Calculated properties

When rhombohedral bismuth triiodide is calculated with r2SCAN+D4, the minimum splitting between the top two valence bands near the VBM is 0.01 eV, the hole effective mass in the lightest direction is 2.13 m_0, the hole effective mass in the heaviest direction is 2.78 m_0, the energy separation to the next band at the valence band maximum is 0.20 eV, the larger of the average electron and hole effective masses is 2.31 m_0 and the average effective mass m* of the heavier charge carrier relative to that of the lighter one is 2.47.